Simulation summary

Q: What does r2SCAN+rVV10 give for Cd5S2Se2Te in Imm2?
A: The formation energy is -0.71 eV/atom.

Task: estimate the vdW-DF-cx result for rhombohedral CsSTeY in R3m, no. 160.
Answer: formation energy -1.71 eV/atom

Q: What does r2SCAN+SOC give for trigonal Hg5MgSe4Te2 in P3m1, no. 156?
A: The formation energy is -0.42 eV/atom.

Q: What does HSE06 give for trigonal AlBiIn2P2 in P-3m1, no. 164 (remark: doubtful: it includes the strain energy of another functional's geometry)?
A: The formation energy is -0.10 eV/atom.

Task: estimate the PBEsol result for tetragonal Ba4PbSe4Te in I4/m, no. 87.
Answer: formation energy -1.70 eV/atom

Q: What does rVV10 give for monoclinic Cl3H3SSe2Zr3 in Cm, no. 8?
A: The formation energy is -1.37 eV/atom.

Task: estimate the HSE06 result for MgLu2SiO6 in I4/m (remark: doubtful: it includes the strain energy of another functional's geometry).
Answer: formation energy -3.21 eV/atom

Q: What does SCAN give for cubic ordered Mg0.25Hg0.75O in P-43m, no. 215 (remark: doubtful: it includes the strain energy of another functional's geometry)?
A: The formation energy is -0.87 eV/atom.

Task: estimate the MACE-MPA-0 (machine-learned potential) result for Pd4PtAg4 in I4/mmm.
Answer: formation energy -0.03 eV/atom

Q: What does HSE06 give for Sc3ZnAlIn in I4/mmm?
A: The formation energy is -0.46 eV/atom.

Task: estimate the PET-OMat-S+D3(BJ) (machine-learned potential) result for trigonal Hf2S2Se4Zr in P3m1, no. 156.
Answer: formation energy -1.46 eV/atom

Task: estimate the r2SCAN result for monoclinic La5Lu3O12 in Pm, no. 6.
Answer: formation energy -3.60 eV/atom

Task: estimate the PBEsol result for rhombohedral AlAs7Ga7Sb in R3m, no. 160.
Answer: formation energy -0.29 eV/atom

Q: What does HSE06 give for orthorhombic TaW2 in Cmmm, no. 65 (remark: doubtful: it includes the strain energy of another functional's geometry)?
A: The formation energy is -0.10 eV/atom.

Q: What does PBEsol give for monoclinic TeTi5 in C2/m, no. 12?
A: The formation energy is -0.25 eV/atom.

Q: What does LDA give for hexagonal Al2Rh3Y in P6/mmm, no. 191?
A: The formation energy is -0.88 eV/atom.